Simulation summary

compound; theory; remark; φ_Bn [eV]; φ_Bp [eV]
I41md TaP(101) on R-3m Al4C3(0001); r2SCAN+rVV10 with HSE06 band edges; this method failed a lab check: a barrier's change between two metals on one substrate; 0.827; 1.32